DFT results

| Compound | Symmetry | Case | Theory | V/N [Å³/atom] |
|---|---|---|---|---|
| LaAuO₂ | #166 | +1.5% (0001) biaxial strain | DFT (LDA) | 18.9 |